{"compound": "aqueous GeH2(OH)-SGeH3", "system": "before any attack on the bond shown by the dash", "method": "ωB97M-V/SMD//B3LYP-D4", "Ge-S Wiberg bond order (bond to the leaving group)": 0.96, "intrinsic atomic orbital charge on the central Ge [e]": 0.90, "intrinsic atomic orbital charge on the leaving S [e]": -0.49, "HOMO energy [eV]": -9.343, "LUMO energy (may be a diffuse state) [eV]": 0.879}
{"compound": "first transition state in the aqueous cleavage of the Ge-S bond of Ge(OH)3-SGeH3 (a cluster model of sulfur-passivated germanium) by acid hydrolysis with H3O⁺", "system": "3 further explicit waters, etchant at 1 mol/L, associative path; at this point: Ge-O forms and 2 H transfers", "method": "ωB97M-V/SMD//B3LYP-D4", "Ge-S Wiberg bond order (bond to the leaving group)": 0.65, "intrinsic atomic orbital charge on the central Ge [e]": 1.58, "intrinsic atomic orbital charge on the leaving S [e]": -0.28, "Ge-O Wiberg bond order (forming bond)": 0.36}